Computed values

Formula & System & Method & Remark & Impurity segregation energy from substitutional solution in bulk ruthenium, energetically most favourable site (negative if bound) [eV] \\
\hline
hcp Ru (10-11)[1-210] symmetric tilt grain boundary containing Ga & 1 solute atom per 0.66 nm² & DFT-PBEsol & the same calculation in r2SCAN missed its lab check & -0.60 \\